Calculated properties

alpha-NiMoO₄ (C2/m, monoclinic), H atom occupying an O lattice site (H_{O}) (site 5 of 5), substituted fraction x = 1/16 | HISS | calculated widest gap near the Fermi level: 3.588 eV | calculated gap between filled and empty levels: 3.588 eV | net spin moment of the cell: 7 μB | largest spin moment on one atom: 1.765 μB; vs experimental value: undoped NiMoO4 (C2/m): optical gap 2.81 eV (powder, UV-Vis diffuse reflectance)
VZn₇ (Fm-3m, cubic), neutral vacant Zn site (Va_{Zn}) (next to 2 V and 10 Zn), 32-site supercell | DFT-PBEsol (remark: doubtful: two programs disagree under PBEsol) | net spin moment of the cell: 0.390 μB | largest spin moment on one atom: 0.865 μB